formula; symmetry; system; theory; remark; result
(100)-oriented Ti2VPd8 surface; C2/m; 13.1 Å thick film; r²SCAN; -; density of electronic states g(E) within roughly 0.2 eV on either side of the Fermi level 0.728 states/eV per atom
TlSbSe2; P1; S substituting for Se (site 1 of 8), 1 in 16; GGA-PBEsol; -; "lattice constant a 4.078 Å; b-axis length 8.980 Å; unit-cell parameter c 12.48 Å; mean separation between the doped site and its nearest neighbour (NN) 2.469 Å; change in average atomic volume -0.458 %"
(010)-oriented BaAs3 surface; P21/c; 15.7 Å thick film; r²SCAN; -; "average distance from each atom to its closest neighbor 2.654 Å; z_max − z_min of the slab's atomic positions 15.70 Å; shortest interatomic distance 2.377 Å"
Nb2NiGe2; C2/m; -; GGA-PBEsol; without LO-TO splitting; ω_max(Γ) 331 cm^-1
Mo2SeTe3; Pm; sheet, 2 layers; SG4; -; density of electronic states g(E) within roughly 0.2 eV on either side of the Fermi level 0.284 states/eV per atom
KGaPo2; I4/mcm; (100) surface, 8.7 Å film; HSE12; -; ionization potential (IP) 5.6 eV
D022 niobium trialuminide; -; Ge incorporated on the Al sublattice (Ge_{Al}) (site 2 of 2), 1 out of 27; r²SCAN; -; density of electronic states g(E) within roughly 0.4 eV on either side of the Fermi level 0.154 states/eV per atom
Y3PtAg2; P4/mmm; -; MN15-L; -; density of electronic states g(E) within roughly 0.4 eV on either side of the Fermi level 0.835 states/eV per atom